First-principles data

Task: estimate the DFT (r2SCAN) result for VLu6Sb2 (space group P-62m, hexagonal).
Answer: ΔE vs. competing phases -8 meV per atom and DOS at E_F 0.43 per eV per atom

Q: What does r2SCAN+U give for VZnSiO4 (space group Cmcm, orthorhombic)?
A: The ΔE vs. competing phases is 61 meV per atom.

Task: estimate the DFT (r2SCAN) result for Ag6Al2Si2O9 (space group P1).
Answer: ΔE vs. competing phases 55 meV per atom

Task: estimate the r2SCAN+rVV10 result for CaSrNCl (space group R-3m, rhombohedral).
Answer: ΔE vs. competing phases 18 meV per atom

Q: What does DFT (r2SCAN) give for TiAl2BeO6 (space group P-1, triclinic)?
A: The ΔE vs. competing phases is 42 meV per atom and the cohesive energy is 6.49 eV per atom.

Q: What does DFT (r2SCAN) give for LuZr2Ga3 (space group Cmcm)?
A: The ΔE vs. competing phases is 14 meV per atom, the cohesive energy is 4.74 eV per atom and the DOS at E_F is 0.52 per eV per atom.

Q: What does DFT (r2SCAN) give for Sn7CdAu2 (space group R3m, rhombohedral)?
A: The ΔE vs. competing phases is 36 meV per atom and the DOS at E_F is 0.26 per eV per atom.

Task: estimate the DFT (r2SCAN) result for CrFeNi2 (space group I4/mmm).
Answer: ΔE vs. competing phases 90 meV per atom and DOS at E_F 0.42 per eV per atom